First-principles data

Zn<sub>5</sub>Rh<sub>6</sub>B (001) (Immm) (12.2 Å thick) was studied in r²SCAN+SOC, where its density of states within about 0.2 eV of the Fermi level equals 0.583 states/eV per atom.
The (110) surface of Hf5Ru4Ni (P4/mmm) (9.0 Å film) was studied in HSE06, where its density of states within about 0.2 eV of the Fermi level equals 0.526 states/eV per atom.
Within r2SCAN, Rh<sub>2</sub>BaSi<sub>2</sub> (010) (P2<sub>1</sub>/c) (6.6 Å thick) is found to have a density of states within about 0.2 eV of the Fermi level of 0.493 states/eV per atom.
Within r2SCAN, InPt<sub>6</sub>Mg<sub>5</sub> (001) (Immm) (6.3 Å thick) is found to have a density of states within about 0.2 eV of the Fermi level of 0.366 states/eV per atom.
AlRu<sub>3</sub>NbTi (Amm2) was studied in r²SCAN-L, where its density of states within about 0.2 eV of the Fermi level equals 0.197 states/eV per atom.
NiHf<sub>3</sub>Ge<sub>2</sub> (100) (Pnma) (10.6 Å thick) was studied in vdW-DF3-opt2, where its density of states within about 0.2 eV of the Fermi level equals 0.686 states/eV per atom.
Within r²SCAN+SOC, La<sub>3</sub>PSe<sub>2</sub> (010) (C2/m) (12.7 Å thick) is found to have a density of states within about 0.2 eV of the Fermi level of 0.514 states/eV per atom.
Within HSEsol, Ga<sub>2</sub>ZnAu<sub>2</sub>La (P-3m1) is found to have a density of states within about 0.2 eV of the Fermi level of 0.384 states/eV per atom.
Within PBEsol, NaCsSb (100) (I4/mmm) (10.9 Å thick) is found to have a density of states within about 0.2 eV of the Fermi level of 0.707 states/eV per atom.
Within r2SCAN, Sc<sub>2</sub>YS<sub>3</sub> (11-20) (P-3m1) (5.6 Å thick) is found to have a density of states within about 0.2 eV of the Fermi level of 0.550 states/eV per atom.
The (11-20) surface of Mn2Fe2Co (R3m) (4.8 Å film) was studied in PBEsol (remark: doubtful), where its density of states within about 0.2 eV of the Fermi level equals 1.318 states/eV per atom, its spin polarisation near the Fermi level equals -3.31 % and its largest spin moment on one atom equals 2.918 μB.
Ga<sub>2</sub>Ba<sub>3</sub>Ge<sub>2</sub> (010) (Immm) (12.4 Å thick) was studied in HSE06, where its density of states within about 0.2 eV of the Fermi level equals 0.431 states/eV per atom.
Within r²SCAN+SOC, SnRhLa (P-62m) is found to have a density of states within about 0.2 eV of the Fermi level of 0.697 states/eV per atom.
Ga<sub>6</sub>Ni<sub>2</sub>Co (10-10) (P-3m1) (3.5 Å thick) was studied in PBEsol, where its density of states within about 0.2 eV of the Fermi level equals 0.571 states/eV per atom.
Within PBEsol, SnNi<sub>2</sub>Sb (P-6m2) is found to have a density of states within about 0.2 eV of the Fermi level of 0.493 states/eV per atom, a mean Fermi velocity of 6.556 10⁵ m/s, a shear modulus (Hill average) of 58.71 GPa, a Young's modulus (Hill average) of 153.4 GPa, an elastic constant C11 of 192.4 GPa and an elastic constant C12 of 108.4 GPa.
The (110) surface of MgMo4Ir5 (P4/mmm) (3.9 Å film) was studied in PBEsol, where its density of states within about 0.2 eV of the Fermi level equals 0.961 states/eV per atom.